Simulation summary

With PET-MAD-S 1.6 (machine-learned potential), we obtain for Sr3Cd4Si2 (C2/m, No. 12) a volume of 28 A^3/atom.